rev-vdW-DF2 predicts that the band of the Mo-Si stretch of Si bonded to two Ge, Mo and Si (mixed with the motion of the slab's own bonds; one mode per cell) at the reacting site after the step Si-H* + MoO2Cl2 → Si-MoO2Cl* + HCl on hydrogen-terminated Si0.5Ge0.5(100) (2×1 reconstruction, one hydrogen atom at each end of every dimer) (simulation cell of 1.2 nm²) (remark: one random arrangement of the alloy; the product may have lower forms; less sure, as it couples to atoms that were held) has a harmonic normal-mode frequency of 379 cm⁻¹.
B3LYP-D4/C-PCM gives the second intermediate in the aqueous cleavage of the Si-O bond of Si(OSiH3)2(OH)-OSiH3 (a cluster model of SiO2) by water (helped by F⁻) (3 further explicit waters, etchant at 1 mol/L, associative path; at this point: adduct) a length of the Si–O bond to the leaving group of 1.781 Å.
DFT (LDA) predicts that (Mg, Hf)-codoped w-AlN with Mg on 8.33% and Hf on 8.33% of cation sites ((0001) film, biaxial strain ε = -2%, one Al40Mg4Hf4N48 quasirandom cell, no domain walls) (remark: not checked against measurements) has a piezoelectric coefficient e33 of 1.62 C/m², a piezoelectric coefficient e31 of -0.81 C/m², a piezoelectric coefficient e15 of -0.50 C/m² and a piezoelectric modulus e31,f of a laterally clamped film of -1.39 C/m².
PBEsol ΔSCF on r2SCAN+rVV10 geometries gives a C atom (in C2H5Ga; bonded to 2 H, C and Ga) of reacted GaEt3 (split into C2H5Ga (on Rh) and 2 × C2H5 (on Rh)) on bare Rh(111) (coverage 1.01 per nm²) (remark: its lab check passed, but had no case like this; other products may be lower) a BE(C 1s) relative to the Fermi edge with single-line experimental calibration of 283.98 eV.
harmonic transition-state theory on rev-vdW-DF2 predicts that the reaction SiIN(CH3)2* → SiN(CH3)2* + I* on Si/Ti-terminated C54-TiSi2(131) (axes a < b < c) (remark: this method missed its lab check on barriers; the barrier may be far too high, as the path may not begin at the reactant's lowest pose; the path may not begin at the reactant's pose; the saddle is mainly another motion than the bond's breaking) has a common logarithm of the rate constant of the back reaction in s⁻¹ per site, at 300 °C and unit coverages of -1.8.
harmonic transition-state theory on r2SCAN+rVV10//rev-vdW-DF2 gives the dissociation of NH3* into NH2* and H* on the Si-terminated HfSi(210) surface (lattice parameters b < c < a) (remark: the same calculation in rev-vdW-DF2 missed its lab check on barriers) a log10 k_f(200 °C) in s⁻¹ of 0.6, a log10 k_f(300 °C) in s⁻¹ of 2.7, a log10 k_f(400 °C) in s⁻¹ of 4.1, a common logarithm of the rate constant of the back reaction in s⁻¹ per site, at 300 °C and unit coverages of 5.3 and a log10 of the fraction of gas-phase collisions with the surface that lead to reaction at 300 °C of -0.8.
DFT-PBEsol gives a single Ir adatom at an A step (with a square microfacet), with Co in every second site of its edge, of Ir(111) (remark: the adatom is metastable, as it's lower once it enters or rearranges the surface; the added element's arrangement is assumed) a nearest-neighbour distance to Ir at the foot of the step of 2.50 Å, a Bader charge at the step's foot of -0.12 e and a size of the Hirshfeld local spin moment at the step foot of 0.28 Bohr magnetons.
scalar-relativistic r2SCAN gives a pair of neutral Cr and I atoms in vacuum (in the lowest electronic state located) a highest occupied molecular orbital energy at a separation of 1.3 Å of -4.92 eV, a highest occupied molecular orbital energy at a separation of 1.4 Å of -4.98 eV, a highest occupied molecular orbital energy at a separation of 1.5 Å of -4.78 eV, a highest occupied molecular orbital energy at a separation of 1.6 Å of -4.56 eV, a highest occupied molecular orbital energy at a separation of 1.8 Å of -4.48 eV and a highest occupied molecular orbital energy at a separation of 2 Å of -4.61 eV.
rev-vdW-DF2 predicts that the decomposition of chemisorbed or physisorbed CH2CHCH2 to surface-bound CH2CHCH and H on Al/Co-terminated CoAl(110) (remark: not checked against measurements) has a ΔE of reaction with adsorbates at infinite separation of -0.11 eV.
PBEsol ΔSCF on r2SCAN+rVV10 geometries predicts that a surface Al atom (bonded to 9 Al, and to O of the adsorbate; level with the adsorbate-free surface's top heavy atom; one of 3 alike) beside intact adsorbed OH on adsorbate-free Al(111) (surface coverage 0.91 nm⁻²) (remark: its lab check passed, but had no case like this) has a BE(Al 2p3/2) relative to the Fermi edge with single-line experimental calibration of 73.16 eV and an Al 2p3/2 CLS relative to the substrate component of 0.52 eV.
HSE06 (relaxed in HSE06) gives interstitial hydrogen in amorphous indium gallium zinc oxide (In:Ga:Zn = 4:1:1) (site average, E_F at the conduction-band edge, referenced to ½H2) (remark: a learned potential made the glass; not checked against measurements) a formation energy at charge +1 of -0.91 eV and a defect formation energy for q = -1, with only the hydride counted at q = -1 of 1.26 eV.
DFT-PBEsol predicts that Pca2₁ HfO2 with 18.8% Al on cation sites, compensated by vacancies on 4.69% of O sites (zero stress, one Hf26Al6O61 special quasirandom structure (SQS)) (remark: the polar phase is strongly distorted) has a mean static dielectric constant at fixed strain of 26.9, a static dielectric constant along the long a axis at fixed strain of 19.9, a static relative permittivity ε_r along the b axis at constant strain of 26.0 and a κ along the polar axis c (static, fixed strain) of 34.9.
ωB97M-V//r2SCAN+rVV10 predicts that the reaction [C5H7O2]* + Ru(tmm)(CO)3 → [C5H7O2]Ru(tmm)(CO)2* + CO (Ru(tmm)(CO)3 = tricarbonyl(trimethylenemethane)ruthenium) at a full inhibitor layer of acetylacetone (enol) (bound by Hacac + OH* → C5H7O2* + H2O; 2.0 per nm²), less one molecule per cell, on amorphous TiO2 with 4.1 OH per nm² (1.46 nm² cell) (remark: not checked against measurements; an unconfirmed saddle; one patch of a glass that a learned potential made) has an E_TS relative to the separated reactants of 1.07 eV and a ΔE‡ (from the adsorbed state) of 1.92 eV.
HSE06+rVV10 on r2SCAN+rVV10 geometries gives single Sn atom on freestanding pristine monolayer SnS2 in the 1T phase (remark: the same calculation in r2SCAN+rVV10 missed its lab check; may not be converged; the highest hop lies on one face, not in the crossing) a penetration transition-state energy vs. free atom of -0.46 eV.
PBEsol ΔSCF on r2SCAN+rVV10 geometries gives a B atom (in BH2; bonded to 2 H, and to 4 Mo of the surface) of the adsorbed product of the step BH3 → BH2* + H* on adsorbate-free Mo(110) (surface coverage 0.89 nm⁻²) (remark: its lab check passed, but had no case like this; the product may have lower forms) a BE(B 1s) relative to the Fermi edge with single-line experimental calibration of 188.49 eV.
ωB97X-D3(BJ) gives gaseous BMe2Br⁺ (doublet, cation of: bromodimethylborane) a length of the shortest bond between central B and ligand C of 1.527 Å, a maximum B–C distance (central atom to ligand) of 1.624 Å, a r(B-Br) of 1.902 Å, a smallest Br–B–C bond angle of 100 deg, a max. bond angle Br-B-C of 130 deg and a θ_C-B-C of 130 deg.
TASK on r2SCAN geometries predicts that SiGe (F-43m) with P on 0.926% of the Ge sites (2.2×10²⁰ cm⁻³) (ordered alloy, periodic array of neutral dopants, at the undoped r2SCAN lattice, no spin-orbit coupling) (remark: the same calculation in HSE06 missed its lab check) has a calculated bandgap shift upon doping, measured between the host-like band edges of -0.017 eV.
When CoSi2 (Fm-3m) is measured, the formation enthalpy is -24.6 kcal/mol (298 K). optB88-vdW//rev-vdW-DF2 predicts that fluorite-type CoSi2 (space group Fm-3m) has a formation energy from the elements of -0.4 eV per atom.
r2SCAN on r2SCAN+rVV10 geometries gives a Ta atom (bonded to 5 F, and to Cu of the surface) of intact adsorbed TaF5 on bare Cu(111) (coverage 1.14 per nm²) a ground-state partial charge on Ta from Bader analysis of 3.00 e, a Q_Bader of Ta (final state, incl. core-hole charge) of 2.65 e and a change in adsorbate Bader electron population from the ground state to the core-hole state (overestimates electron transfer) of 1.05.
RPBE at r2SCAN's lattice predicts that the (Cl_O + H_i) complex in α-aluminum(III) oxide (charge +2, C1 symmetry, local vibrational mode: the 3rd highest of 3, a bend or wag of H across its bond to O) has a mode frequency (harmonic) of 964 cm⁻¹.
DFT-PBEsol predicts that polar orthorhombic (Pca21) Hf0.5Zr0.5O2 (zero stress, one Hf16Zr16O64 special quasirandom structure (SQS)) has a lattice parameter a of 5.242 Å, a cell parameter b of 5.034 Å and a c-axis lattice constant of 5.056 Å.
LAK on r2SCAN geometries gives Si3Ge (P-4m2) doped with arsenic to 7.5×10²⁰ cm⁻³ (6.25% of the germanium sites) (ordered alloy phase, periodic dopants in the neutral charge state, undoped r2SCAN lattice vectors, spin-orbit effects omitted) (remark: the same calculation in HSE06 missed its lab check) a calculated bandgap shift upon doping, measured between the host-like band edges of -0.058 eV.
r2SCAN+rVV10 gives the reaction Si-C + H2O → Si-OH + H-C of one molecule with one Si-C bond in OSG network (SiCOH) of composition Si32C16O48H32 whose bridging units are 25% CH2 (for one 1.87 Å Si–C bond selected for low product energy, attacked Si coordinated by 2 O and 2 C, leaving C by 2 H and 2 Si, at 107°, 111° and 116° to the breaking bond) (remark: this method missed its lab check on reaction energies; the glass is a bond-switching model) a reaction Gibbs energy at 25 °C and 1 bar partial pressure of each gas of -0.67 eV, a reaction Gibbs energy at 400 °C and 1 bar partial pressure of each gas of -0.08 eV and a reaction Gibbs energy at 900 °C and 1 bar partial pressure of each gas of 0.67 eV.
r2SCAN+rVV10 predicts that a freestanding MoS2 monolayer with adsorbed B2H6 (molecularly adsorbed at 0.72 per nm²) has a Bader net charge on the adsorbed molecule or its fragments of -0.01 e and a ΔE_vac on adsorption of -0.01 eV.